Formula & Space group & Functional & Result \\
\hline
monoclinic Ba$_3$Mn$_2$TaO$_9$ & C2/m & r2SCAN+U & elastic tensor component C$_{11}$ 266 GPa; elastic tensor component C$_{12}$ 92.0 GPa; elastic tensor component C$_{13}$ 73.1 GPa; elastic tensor component C$_{22}$ 337 GPa; elastic tensor component C$_{23}$ 86.5 GPa; elastic tensor component C$_{33}$ 319 GPa \\
monoclinic Ba$_2$Al$_2$As$_3$ & C2/m & r2SCAN+rVV10 & elastic tensor component C$_{46}$ 7.6 GPa \\